DFT results

nickel monoaluminide (space group Pm-3m, cubic), freestanding 0.61-nm-thick (110)-oriented thin film, 3 atomic layers, 300 K, current along [001], by projection on atomic spheres by r²SCAN -> relative contribution of atomic layer 1 from the top (aluminum and nickel) to the ballistic conductance 35.1 %, relative contribution of atomic layer 2 from the top (aluminum and nickel) to the ballistic conductance 29.9 %